DFT results

4H-SiC (P63mc), Si on C's site next to interstitial N, 4H polytype, charge +1, C1 symmetry
functional: HSE06 at r2SCAN's lattice
average distance between the defect N atom and 3 neighboring Si atoms: 1.687 Å